ZnBeS2 (P3m1), [1-100] axis strained uniaxially by -2%
functional: PBEsol0
calculated energy gap: 4.61 eV

Zn2MgSe3 (I-4m2), under biaxial strain of -3% in the (001) plane
functional: optPBE-vdW
calculated energy gap: 1.51 eV

ordered Mg0.4Zn0.6Se0.8Te0.2 (R3m), [1-100] axis strained uniaxially by -3.6%
functional: DFT-HSE06
calculated energy gap: 1.32 eV

ZnHgCdTe3 (Pmm2)
functional: DFT-HSE06
calculated energy gap: 1.07 eV

ordered ZnS0.25Se0.75 (P3m1)
functional: DFT-r2SCAN
calculated energy gap: 1.97 eV

irarsite (IrAsS) (P213)
functional: vdW-DF3-opt2
calculated energy gap: 1.50 eV

Al2Ga5As4Sb3 (R3m), -1.5% biaxial (10-10) strain at constant perpendicular cell length
functional: DFT-HSE06
calculated energy gap: 0.33 eV

NbRb3Se3Te (R3m)
functional: DFT-HSE06
calculated energy gap: 2.62 eV

Al3GaIn2P6 (C222)
functional: DFT-HSE06
calculated energy gap: 2.27 eV

IrNbTaTi (F-43m), under biaxial strain of -0.5% in the (001) plane
functional: WC
calculated energy gap: 0.00 eV

Ba2GaNbO6 (Fm-3m)
functional: DFT (LDA)
calculated energy gap: 3.40 eV

RuMoHf2 (P4/mmm)
functional: rSCAN
calculated energy gap: 0.00 eV